We ran rVV10 on tetragonal C$_5$H$_5$NO in P4$_1$2$_1$2 (at 6 GPa) and found that its calculated smallest direct gap is 2.986 eV. We ran LAK on tetragonal ordered CdS$_{0.4}$Se$_{0.2}$Te$_{0.4}$ in I4mm and found that its formation energy is -0.57 eV/atom. When WNbO4 in I41md is calculated with rMGGAC, the density of states within about 0.4 eV of the Fermi level is 0.319 states/eV per atom. When Rb3CsAg2Bi2 in Pm is calculated with DFT-PBEsol, the bulk modulus is 15 GPa. When tetragonal MgHf$_4$N$_5$ in I4/m (+0.75% uniaxial strain along [001]) is calculated with MACE-MPA-0 (machine-learned potential), the volume is 11.4 Å³/atom. When tetragonal La$_2$P in I4/mmm is calculated with DFT-PBEsol, the density of states within about 0.2 eV of the Fermi level is 1.255 states/eV per atom. When cubic ZnGa$_2$S$_4$ in Fd-3m is calculated with AM05, the calculated smallest direct gap is 1.569 eV. We ran HSE06+D3 on C3HBrTe3 in P21/c (at 4 GPa) and found that its calculated smallest direct gap is 1.455 eV.